Task: estimate the r²SCAN result for the yttrium gallium boride Y5Ga2B8 in P4/mbm, tetragonal.
Answer: Y-4d N(EF) per eV per Y atom 0.62, Ga-4s N(EF) per eV per Ga atom 0.020, Ga-4p N(EF) per eV per Ga atom 0.68 and B-2p N(EF) per eV per B atom 0.17

Q: What does r²SCAN give for ErAl3 in Pm-3m?
A: The Er-5d N(EF) per eV per Er atom is 0.42 and the Al-3p N(EF) per eV per Al atom is 0.17.

Task: estimate the r²SCAN result for the cerium rhodium germanide CeRhGe in Pnma, orthorhombic.
Answer: Ce-5d N(EF) per eV per Ce atom 0.44, Ce-4f N(EF) per eV per Ce atom 2.37, Rh-4d N(EF) per eV per Rh atom 0.42, Ge-4s N(EF) per eV per Ge atom 0.026 and Ge-4p N(EF) per eV per Ge atom 0.48

Q: What does r²SCAN give for Sc2W4Zn3C3 in C2/c?
A: The Sc-3d N(EF) per eV per Sc atom is 0.64, the W-5d N(EF) per eV per W atom is 0.69, the Zn-3d N(EF) per eV per Zn atom is 0.017 and the C-2p N(EF) per eV per C atom is 0.10.

Q: What does r²SCAN give for Nb5AlSb2 in I4/mcm?
A: The Nb-4d N(EF) per eV per Nb atom is 0.62, the Al-3p N(EF) per eV per Al atom is 0.11, the Sb-5s N(EF) per eV per Sb atom is 0.005 and the Sb-5p N(EF) per eV per Sb atom is 0.080.

Task: estimate the r²SCAN result for Na2CaLaF8 in Pmmm.
Answer: Ca-3d N(EF) per eV per Ca atom 0.016, La-5d N(EF) per eV per La atom 0.008, La-4f N(EF) per eV per La atom 0.014 and F-2p N(EF) per eV per F atom 0.49

Task: estimate the r²SCAN result for intermetallic Pt2PdAl in Fmmm, orthorhombic.
Answer: Pt-5d N(EF) per eV per Pt atom 0.56, Pd-4d N(EF) per eV per Pd atom 0.57 and Al-3p N(EF) per eV per Al atom 0.12

Task: estimate the r²SCAN result for intermetallic SmCdGa in P-62m, hexagonal.
Answer: Sm-5d N(EF) per eV per Sm atom 0.25, Cd-4d N(EF) per eV per Cd atom 0.003, Ga-4s N(EF) per eV per Ga atom 0.002 and Ga-4p N(EF) per eV per Ga atom 0.086

Q: What does r²SCAN give for intermetallic La2Ag3In4Ga in P-4m2, tetragonal?
A: The La-5d N(EF) per eV per La atom is 0.82, the La-4f N(EF) per eV per La atom is 0.097, the Ag-4d N(EF) per eV per Ag atom is 0.061, the In-5s N(EF) per eV per In atom is 0.034, the In-5p N(EF) per eV per In atom is 0.36 and the Ga-4s N(EF) per eV per Ga atom is 0.038.

Task: estimate the r²SCAN result for Nb4GeB2P in P-6m2, hexagonal.
Answer: Nb-4d N(EF) per eV per Nb atom 0.60, Ge-4s N(EF) per eV per Ge atom 0.015, Ge-4p N(EF) per eV per Ge atom 0.36, B-2p N(EF) per eV per B atom 0.074 and P-3p N(EF) per eV per P atom 0.072

Q: What does r²SCAN give for the calcium rhenium nitride CaReN2 in P4/mmm, tetragonal?
A: The Ca-3d N(EF) per eV per Ca atom is 0.077, the Re-5d N(EF) per eV per Re atom is 0.61 and the N-2p N(EF) per eV per N atom is 0.13.

Q: What does r²SCAN give for V3Ir5 in Cmmm?
A: The V-3d N(EF) per eV per V atom is 0.78 and the Ir-5d N(EF) per eV per Ir atom is 0.36.